| Formula | Space group | System | Method | Remark | Huang–Rhys factor for lattice relaxation after the charge-state change -2 → -1, evaluated in charge state -1 | 1D effective phonon energy ħΩ, charge -1, -1/-2 CCD [meV] | Huang–Rhys factor for lattice relaxation after the charge-state change -1 → -2, evaluated in charge state -2 | 1D effective phonon energy ħΩ, charge -2, -1/-2 CCD [meV] |
|---|---|---|---|---|---|---|---|---|
| monoclinic HfO2 | P21/c | Cr on Hf's site, net spin 3 μB at charge -1 and 4 μB at charge -2 | DD-r2SCAN | one vibration describes it poorly; such values missed their lab check | 59 | 34 | 56 | 21 |